First-principles data

We ran r²SCAN+rVV10 on palladium diselenide (#14) (temp. 600 K) and found that its third-order force as a percentage of the second-order force for classical thermal displacements is 23, its four-phonon scattering as a percentage of all scattering of heat-carrying phonons is 22 and its percentage contribution of tunneling to thermal conductivity is 2.
We ran r²SCAN+U+rVV10 on MnPdO4 (#12) (temp. 600 K) and found that its third-order force as a percentage of the second-order force for classical thermal displacements is 19, its four-phonon scattering as a percentage of all scattering of heat-carrying phonons is 8 and its percentage contribution of tunneling to thermal conductivity is 1.
We ran DFT-r2SCAN on SrAl2C2 (#164) (temp. 300 K) and found that its third-order force as a percentage of the second-order force for classical thermal displacements is 14, its four-phonon scattering as a percentage of all scattering of heat-carrying phonons is 4 and its percentage contribution of tunneling to thermal conductivity is 0.00.
We ran DFT-r2SCAN on Cu4SnP10 (#160) (temp. 600 K) and found that its third-order force as a percentage of the second-order force for classical thermal displacements is 24, its four-phonon scattering as a percentage of all scattering of heat-carrying phonons is 21 and its percentage contribution of tunneling to thermal conductivity is 18.